Calculated properties

Sc₂KF₇ in Cmmm, Sc-site Mg, defect formation energy minimized over growth conditions by r2SCAN with HSE06 band edges (remark: further charges may be stable) => defect formation energy with EF halfway between the VBM and CBM -0.62 eV